First-principles data

Sc2In2GaN5 (Immm) was studied in HSE06, where its ΔH_f equals -0.68 eV/atom.
Within r²SCAN+rVV10, Ba₃NiRu₂Ir₃Sb₂As₄ (P1) (remark: doubtful: it includes the strain energy of another functional's geometry) is found to have a ΔH_f of -0.68 eV/atom.
Pt₄Ag₂Se₅S (Cm) was studied in TPSS (remark: doubtful: it includes the strain energy of another functional's geometry), where its ΔH_f equals -0.23 eV/atom.
ZnN₆ (C2) was studied in AM05 (remark: doubtful: it includes the strain energy of another functional's geometry), where its ΔH_f equals 0.33 eV/atom. Measurements on ZnN6 (phase not stated) find a formation enthalpy of 52 kcal/mol (298.15 K).
Within PBEsol, BaAuSn (P63/mmc) is found to have a ΔH_f of -0.69 eV/atom.
Within HSE06, RhPt₂Ni₅ (I4/mmm) (remark: doubtful: it includes the strain energy of another functional's geometry) is found to have a ΔH_f of -0.25 eV/atom.
Within rVV10, a 2D slab of Ti₂Sn₂SSe₇ (Cm) (layer count 1) is found to have a ΔH_f of -0.58 eV/atom.
Y₆Ga₆Se₂S (C2/m) was studied in r2SCAN, where its ΔH_f equals -1.37 eV/atom.
V3Te (Pm-3n) was studied in PET-OMat-S (machine-learned potential), where its ΔH_f equals -0.13 eV/atom.
Sc₂AsPO₆ (R3m) was studied in PBEsol, where its ΔH_f equals -2.54 eV/atom.
Ag₄SnSb (P4/mmm) was studied in PBEsol, where its ΔH_f equals 0.04 eV/atom.
Within MACE-MPA-0 (machine-learned potential), NaAg₂Bi₃ZrS₈ (C2/m) is found to have a ΔH_f of -0.62 eV/atom.
SrB₂C₂ (I4/mcm) was studied in PBEsol, where its ΔH_f equals -0.31 eV/atom.
KHO (P2₁/c) was studied in PBEsol, where its ΔH_f equals -1.39 eV/atom. Experiment gives KHO (P21/m) a formation enthalpy of -424.8 kJ/mol (298 K).
SrCa₅Ir₂O₁₂ (P1) was studied in LDA (remark: doubtful: it includes the strain energy of another functional's geometry), where its ΔH_f equals -2.46 eV/atom.
Within r2SCAN, TiRuSi (P6̄2m) is found to have a ΔH_f of -0.89 eV/atom.
ScIrCoIn (F4̄3m) was studied in OFR2 (remark: doubtful: it includes the strain energy of another functional's geometry), where its ΔH_f equals -0.48 eV/atom.
MgHf₂In₃ (P4/mmm) was studied in r2SCAN, where its ΔH_f equals -0.19 eV/atom.
V₆NiP (P3) was studied in PBEsol, where its ΔH_f equals -0.43 eV/atom.
Within LDA, In₈Ga₄Sb₉P₃ (Fmm2) (remark: doubtful: it includes the strain energy of another functional's geometry) is found to have a ΔH_f of -0.12 eV/atom.
Ba₃SrO₈ (Fmmm) was studied in HSE06, where its ΔH_f equals -1.93 eV/atom.
Within SevenNet-0 (machine-learned potential), La5P4S (I4/mmm) is found to have a ΔH_f of -1.73 eV/atom.
HfV₃In₂C₂ (P3m1) was studied in PBEsol, where its ΔH_f equals -0.47 eV/atom.
Within r2SCAN, Rb₂AgCoCl₆ (P3̄m1) is found to have a ΔH_f of -1.38 eV/atom.